First-principles data

formula	symmetry	case	functional	remark	result
tetragonal Yb4As2O	I4/mmm	conduction electrons	r²SCAN + SOC	The undoped crystal's own electrons and holes change the coefficient by 10 μV/K or more up to 10²⁰ per cm³ at 300 K, up to 10²¹ at 600 K and up to 10²¹ at 900 K, and the second set's often at heavier doping and lower temperature too. Those values hang on the overlap, and on giving electrons and holes the same relaxation time. r2SCAN can close a real gap	max. power factor/τ (T = 300 K) 19 ×10¹⁰ W/(m K² s); max. power factor/τ (T = 600 K) 51 ×10¹⁰ W/(m K² s); max. power factor/τ (T = 900 K) 72 ×10¹⁰ W/(m K² s)
Se	C2221	-	r²SCAN + SOC	-	thermoelectric power of the undoped crystal parallel to the a axis at 900 K -46 μV/K; intrinsic Seebeck coefficient along the b axis at 900 K 89 μV/K; thermoelectric power of the undoped crystal parallel to the c axis at 900 K -323 μV/K
tetragonal KH4F5	I41/a	-	r2SCAN	-	root-mean-square displacement of K along one axis at 298 K 0.177 Å; root-mean-square displacement of H along one axis at 298 K 0.217 Å; root-mean-square displacement of F along one axis at 298 K 0.213 Å
monoclinic Cu2CdSiSe3S	Cm	-	r2SCAN	-	position of the strongest Raman peak 263 cm^-1; integrated intensity of the strongest Raman line as a percentage of the total 35; scattering efficiency per unit path length and solid angle of the strongest Raman peak 4500 ×10⁻⁹ per cm per sr; summed Raman efficiency ΣS_i (all peaks) 13000 ×10⁻⁹ per cm per sr; average electronic dielectric constant 7.99
orthorhombic Pd2B	Pnnm	-	r2SCAN	-	root-mean-square displacement of Pd along one axis at 298 K 0.081 Å; root-mean-square displacement of B along one axis at 298 K 0.085 Å
orthorhombic Sb2O2(SO4)	P21212	-	r²SCAN and r²SCAN+rVV10	-	ε_∞ 3.61; ε_ionic 11.4; refractive index n 1.90; birefringence magnitude 0.142; below-gap reflectance 0.096; electronic polarisability 14.9 Å³ per formula unit
triclinic Sr3Al3N5	P-1	evaluated at temperature T = 600 K	r2SCAN	-	median MFP of heat-carrying phonons 37 nm; median group velocity of heat-carrying phonons 3.4 km s⁻¹; thermal-conductivity-weighted median phonon lifetime 8.0 ps
tetragonal Mg4In2N	I41/amd	-	r2SCAN	without LO-TO splitting	top zone-centre optical mode 527 cm^-1